DFT results

[r2SCAN meta-GGA] trigonal Mg2Ti (space group P-3m1, No. 164): interband ε2 (3 eV) = 9.0, interband ε2 (5 eV) = 2.4
[r2SCAN meta-GGA] hexagonal LaZnSn (space group P-6m2, No. 187): interband ε2 (3 eV) = 16, interband ε2 (5 eV) = 9.8
[r2SCAN meta-GGA] Pt5AgAs (space group P4/mmm): interband ε2 (3 eV) = 13, interband ε2 (5 eV) = 6.3
[r2SCAN meta-GGA] Zr5GaBi3 (space group P63/mcm): interband ε2 (0.5 eV) = 63, interband ε2 (0.75 eV) = 54, interband ε2 (1 eV) = 42, interband ε2 (1.25 eV) = 33, interband ε2 (1.5 eV) = 29, interband ε2 (2 eV) = 19
[r2SCAN meta-GGA] tetragonal Y3Pt12Zn (space group P4/mmm, No. 123): interband ε2 (0.5 eV) = 75, interband ε2 (0.75 eV) = 48, interband ε2 (1 eV) = 31, interband ε2 (1.25 eV) = 26, interband ε2 (1.5 eV) = 19, interband ε2 (2 eV) = 22
[r2SCAN meta-GGA] orthorhombic Sc5ZrAl6 (space group Immm, No. 71): interband ε2 (0.5 eV) = 33, interband ε2 (0.75 eV) = 23, interband ε2 (1 eV) = 25, interband ε2 (1.25 eV) = 24, interband ε2 (1.5 eV) = 31, interband ε2 (2 eV) = 29
[r2SCAN meta-GGA] hexagonal Nb4AlGeC2 (space group P-6m2, No. 187): interband ε2 (0.5 eV) = 40, interband ε2 (0.75 eV) = 52, interband ε2 (1 eV) = 34, interband ε2 (1.25 eV) = 24, interband ε2 (1.5 eV) = 29, interband ε2 (2 eV) = 17
[r2SCAN meta-GGA] tetragonal TaIr2Zn (space group I4/mmm, No. 139): interband ε2 (3 eV) = 25, interband ε2 (5 eV) = 14
[r2SCAN meta-GGA] tetragonal Mo4Al (space group I4/m, No. 87): interband ε2 (0.5 eV) = 58, interband ε2 (0.75 eV) = 56, interband ε2 (1 eV) = 42, interband ε2 (1.25 eV) = 34, interband ε2 (1.5 eV) = 37, interband ε2 (2 eV) = 40
[r2SCAN meta-GGA] HfZr4Ru (space group C2/m): interband ε2 (3 eV) = 19, interband ε2 (5 eV) = 9.9
[r2SCAN meta-GGA] TiGaAl (space group I41/amd): interband ε2 (0.5 eV) = 63, interband ε2 (0.75 eV) = 44, interband ε2 (1 eV) = 37, interband ε2 (1.25 eV) = 33, interband ε2 (1.5 eV) = 26, interband ε2 (2 eV) = 20
[r2SCAN meta-GGA] Sc6RhAl5 (space group Cmmm): interband ε2 (0.5 eV) = 40, interband ε2 (0.75 eV) = 40, interband ε2 (1 eV) = 36, interband ε2 (1.25 eV) = 34, interband ε2 (1.5 eV) = 32, interband ε2 (2 eV) = 23